crystal & case & functional & remark & E − E_Pca2_1 [meV per formula unit] \\
\hline
t-Hf0.5Zr0.5O2 (P42/nmc) with 1.56% C on the anion sites and 1.56% compensating O vacancies (per O site) & stress-free, one quasi-random Hf16Zr16CO62 cell & HSE06 on r2SCAN+rVV10 geometries & the same calculation in r2SCAN+rVV10 missed its lab check & 27.9 \\
tetragonal (P42/nmc) Hf0.5Zr0.5O2 with N on 1.56% of the anion sites and F on 1.56% of the anion sites & stress-free, one quasi-random Hf16Zr16O62NF cell & r2SCAN+rVV10 & this method missed its lab check & 55.4 \\
antipolar orthorhombic Hf0.5Zr0.5O2 (Pbca) with 6.25% of the cations replaced by Sc and 3.12% of the anions by Cl & stress-free, one quasi-random Hf15Zr15Sc2O62Cl2 cell & DFT-LDA & not checked against measurements & -17.6 \\
antipolar o-HfO2 (Pbca) containing 12.5% Al and 6.25% Si on a cation basis plus compensating V_O on 3.12% of the O sublattice & stress-free, one quasi-random Hf26Al4Si2O62 cell & r²SCAN & not checked against measurements & -11.3 \\
Mg/W co-doped orthorhombic Pbcn HfO2 with 3.12% Mg and 3.12% W on the cation sites & stress-free, one quasi-random Hf30MgWO64 cell & r2SCAN+rVV10 & not checked against measurements & 47.3 \\
antipolar orthorhombic Pbca Hf0.75Zr0.25O2 with a gadolinium cation fraction of 12.5% and a compensating oxygen-vacancy concentration of 3.12% of O sites & stress-free, one quasi-random Hf21Zr7Gd4O62 cell & r²SCAN & not checked against measurements & -0.4 \\
P21/c Hf0.25Zr0.75O2 with 3.12% of the cations replaced by Ca, charge-balanced by O vacancies at 1.56% site concentration & stress-free, one quasi-random Zr24Hf7CaO63 cell & r²SCAN & not checked against measurements & -46.7 \\
t-ZrO2:Pr (P42/nmc) with 6.25% Pr on the cation sublattice and 1.56% charge-compensating V_O on the O sublattice & stress-free, one quasi-random Zr30Pr2O63 cell & r2SCAN+rVV10 & this method missed its lab check & 0.0 \\